Calculated properties

## HfZr3C3N [R3m], +2.4% biaxial strain in the (0001) plane, other dimensions held
DFT (r2SCAN) results
average DOS within approximately ±0.2 eV of the Fermi level: 0.149 states/eV per atom
E_strain: 25.83 meV atom⁻¹
average in-plane stress (σxx + σyy)/2 (tensile > 0): 13.16 GPa

## monoclinic Pt1 Te4 W1 [P2/m, no. 10]
DFT (PBE) results
average DOS within approximately ±0.2 eV of the Fermi level: 0.574 states/eV per atom